Simulation summary

B1 N2 Sb1 [P-3m1]
functional: r²SCAN+rVV10
direction-averaged hole mass m_h (harmonic mean): 0.588 m_e

ordered GeS0.25Se0.25Te0.5 [Pm]
functional: SCAN
direction-averaged hole mass m_h (harmonic mean): 0.205 m_e

Hg1 Mg2 S1 Te2 [P3m1]
functional: RPBE
direction-averaged hole mass m_h (harmonic mean): 0.217 m_e

ordered Sc0.25Ga0.5Al0.25N [P-42m]
functional: DFT (PBE)
direction-averaged hole mass m_h (harmonic mean): 1.681 m_e

ordered CuAl0.5Ga0.5O2 [Imm2], under biaxial strain of -0.5% in the (001) plane
functional: DFT-LDA
remark: doubtful
direction-averaged hole mass m_h (harmonic mean): 2.269 m_e

PbSrTi2O6 [I-42m]
functional: DFT (r2SCAN)
remark: doubtful
direction-averaged hole mass m_h (harmonic mean): 1.048 m_e

HfSiC2 [R3m]
functional: DFT (PBEsol)
remark: doubtful
direction-averaged hole mass m_h (harmonic mean): 1.211 m_e

19H-SiC [P3m1], +2.4% biaxial strain in the (0001) plane
functional: DFT (PBE)
direction-averaged hole mass m_h (harmonic mean): 0.530 m_e
average in-plane normal stress (+ tensile, − compressive): 12.55 GPa
expt.: unstrained SiC (phase not stated): hole mass 1 m_e

ordered Ge0.25Si0.75O2 [P2/m], -1.6% [100] uniaxial strain
functional: DFT (PBEsol)
direction-averaged hole mass m_h (harmonic mean): 1.248 m_e
strain-induced change in total energy: 2.014 meV/atom
σ_uniaxial (tensile > 0): -4.548 GPa

La3 N3 O4 Ti2 [I-4m2], under biaxial strain of -4.5% in the (001) plane
functional: DFT (PBE)
remark: doubtful
direction-averaged hole mass m_h (harmonic mean): 0.759 m_e

Al1 Ga2 N3 [Imm2], -1% [010] uniaxial strain
functional: DFT (r2SCAN)
direction-averaged hole mass m_h (harmonic mean): 0.529 m_e
strain-induced change in total energy: 1.088 meV/atom
σ_uniaxial (tensile > 0): -3.171 GPa

Ga2NP [P-4m2]
functional: DFT (PBEsol)
remark: doubtful
direction-averaged hole mass m_h (harmonic mean): 0.172 m_e

H2 S1 [P42nm]
functional: LDA+SOC
remark: doubtful
direction-averaged hole mass m_h (harmonic mean): 1.258 m_e

MgZn5Te6 [Pmm2]
functional: DFT (PBEsol)
direction-averaged hole mass m_h (harmonic mean): 0.211 m_e
VRH shear modulus G: 20.89 GPa
isotropic Young's modulus in the Voigt–Reuss–Hill (VRH) scheme: 54.65 GPa
Poisson's ratio (Voigt–Reuss–Hill average): 0.308
longitudinal wave velocity of the polycrystalline aggregate: 3.746 km/s

O5 Sb1 Ta1 [I4mm]
functional: r²SCAN+rVV10
remark: doubtful
direction-averaged hole mass m_h (harmonic mean): 1.439 m_e

Ag2 Ge1 Pb1 Te4 [Ama2], under biaxial strain of -1.6% in the (001) plane
functional: DFT (PBEsol)
remark: doubtful: the gap is so narrow that the bands may be inverted
direction-averaged hole mass m_h (harmonic mean): 0.158 m_e

InGaO3 II, under biaxial strain of +2% in the (0001) plane
functional: rev-vdW-DF2
direction-averaged hole mass m_h (harmonic mean): 1.558 m_e

Al2 Ga1 P3 [Cc]
functional: DFT (PBE)
direction-averaged hole mass m_h (harmonic mean): 0.301 m_e

SnPtS4 [C2/m], +2% biaxial strain in the (100) plane
functional: PBE+D3(BJ)
direction-averaged hole mass m_h (harmonic mean): 0.506 m_e
strain-induced change in total energy: 8.195 meV/atom
average in-plane normal stress (+ tensile, − compressive): 3.188 GPa

Ca3HgO4 [P4/mmm]
functional: DFT (PBE)
direction-averaged hole mass m_h (harmonic mean): 0.605 m_e

cubic KCdF3, at p = 12 GPa
functional: DFT (PBEsol)
remark: doubtful
direction-averaged hole mass m_h (harmonic mean): 0.858 m_e

In3 N6 Sc2 Y1 [Imm2]
functional: DFT (PBEsol)
remark: doubtful
direction-averaged hole mass m_h (harmonic mean): 0.388 m_e

Bi1 Nb1 O6 Pb2 [Amm2]
functional: AM05
direction-averaged hole mass m_h (harmonic mean): 0.609 m_e

Al1 In1 O3 [P63/mmc], +1.5% biaxial (0001) strain at constant perpendicular cell length
functional: DFT (PBEsol)
direction-averaged hole mass m_h (harmonic mean): 1.423 m_e
strain-induced change in total energy: 6.322 meV/atom
average in-plane normal stress (+ tensile, − compressive): 6.303 GPa

Bi1 Ge1 Sb3 Te7 [P3m1]
functional: GLLB-SC
direction-averaged hole mass m_h (harmonic mean): 0.053 m_e

rhombohedral Al4C3 [R-3m]
functional: DFT (PBE)
direction-averaged hole mass m_h (harmonic mean): 0.723 m_e

Hf3 N8 Sn3 [R3]
functional: DFT (PBEsol)
remark: doubtful
direction-averaged hole mass m_h (harmonic mean): 3.279 m_e

O3 Pb1 Zr1 [Amm2]
functional: DFT (PBE)
direction-averaged hole mass m_h (harmonic mean): 0.611 m_e

HfGeO4 [Cmmm]
functional: DFT (PBE)
direction-averaged hole mass m_h (harmonic mean): 1.756 m_e

ordered Sn0.25Si0.75 [P3]
functional: DFT-LDA
remark: doubtful: the gap is so narrow that the bands may be inverted
direction-averaged hole mass m_h (harmonic mean): 0.177 m_e

Cu1 La1 O1 S1 [P4/nmm], under biaxial strain of +0.5% in the (110) plane
functional: PW91
direction-averaged hole mass m_h (harmonic mean): 0.806 m_e

ordered In0.625Ga0.375Se0.625S0.375 [Pm]
functional: PBE+D3(BJ)
direction-averaged hole mass m_h (harmonic mean): 0.203 m_e